Calculated properties

compound & space group & system & theory & remark & result \\
\hline
TiCoAgCu & F-43m & - & DFT-PBEsol & - & E_f 0.1 eV atom⁻¹ \\
trigonal Mg2NaCsSb2 & P-3m1 & - & DFT-PBEsol & - & atomic volume 32 Å^3/atom \\
NbMoN & P4/nmm & +2% biaxial strain in the (001) plane & MACE-MPA-0 (machine-learned potential) & - & strain energy 13.84 meV atom⁻¹; ⟨σ_∥⟩ (tension positive) 8.466 GPa \\
tetragonal Ni5CoPtRu & P4/mmm & - & SevenNet-0 (machine-learned potential) & without LO-TO splitting & highest Γ-point phonon frequency 257 1/cm \\